DFT results

Calculations on tetragonal Na$_{3}$O$_{4}$P in #121 with r2SCAN+rVV10 yield a density ρ of 2.55 g/cm3, an energy relative to competing phases of 45 meV/atom and an atomization energy per atom of 4.65 eV/atom. Experimentally, Na3O4P (P-421c) has a cohesive energy of 3550.7 kJ/mol (298 K). With r2SCAN, we obtain for orthorhombic HLi$_{5}$N$_{2}$ in #44 a density ρ of 1.22 g/cm3 and an energy relative to competing phases of 117 meV/atom.